Compound & System & Method & Remark & Result \\
\hline
reaction [Cu(H$_2$O)$_6$]²⁺ + C$_5$H$_5$N ⇌ [Cu(C$_5$H$_5$N)(H$_2$O)$_4$]²⁺ + 2 H$_2$O in aqueous solution & ligand, in any protonation state: pyridine & PBE0-D3(BJ)/SMD//B3LYP-D4 with no outer waters & the same calculation in ωB97M-V/SMD missed its lab check; the method's mean absolute error on like measurements is 8.8 log units & base-10 logarithm of the binding constant K at 25 °C 5.7 \\
CH$_3$NCH/Ru(0001) & - & rev-vdW-DF2 & - & shortest C-Ru distance (adsorbate C, surface Ru) 2.02 angstrom; shortest N-Ru distance (adsorbate N, surface Ru) 2.09 angstrom; internal C-H bond length of the adsorbate 1.10 angstrom; length of the longest C-N bond within the adsorbed species 1.47 angstrom \\
[1$\bar{1}$00](11$\bar{2}$2) STGB of hcp Hf & - & RPBE & not checked against measurements; the boundary is a wide layer & separation work 3.29 J m⁻² \\
amorphous In-Zn-O with In:Zn = 1:5 & O vacancy (charge +1; the missing O was bonded to 1 In and 3 Zn; nearest metals Zn at 1.3 Å, Zn at 1.7 Å, Zn at 2.3 Å, In at 2.6 Å and Zn at 3.3 Å) & DFT-HSE06 & not checked against measurements; a learned potential made the glass; it may ionize in a larger cell & relative energy E$_{rel}$ (zero at the mean of the two neighboring charge states, positive for a never-stable form) 0.50 eV \\
gaseous ZnH(NEt2) & - & PBE0-D3(BJ) & - & interatomic distance between the central zinc atom and the hydrogen atom of the ligand 1.505 angstrom; interatomic distance between the central zinc atom and the nitrogen atom of the ligand 1.813 angstrom; intrinsic atomic orbital partial charge on the central zinc 1.17 e; net Bader charge on the Zn center 0.87 e \\
an extra K atom in phosphosilicate glass with one P to eight Si & charge +1, mean over cells & DFT-r2SCAN & not checked against measurements; the glass is a bond-switching model & diffusion barrier for 10 Å of travel starting at the global-minimum site 1.04 eV \\
B-doped Σ13 (431)[$\bar{1}$11] symmetric tilt grain boundary of bcc Mo & 0.99 solute atoms per nm² & RPBE & the same calculation in r2SCAN missed its lab check & lowest segregation energy E$_{seg}$,min with respect to the most stable solute site in bulk Mo (negative if bound) -2.35 eV \\
V_O + 1H defect complex in low-density a-InGaZnO$_4$, ρ = 5.53 g cm⁻³ & charge -1, with H bonded to Zn at 1.66 Å, Ga at 1.71 Å, and 2.45 Å from the nearest O & DFT-r2SCAN & a learned potential made the glass; this method's wavenumbers just missed their lab check & highest harmonic wavenumber of H 1743 cm-1; q$_{Bader}$(H) -0.46 e \\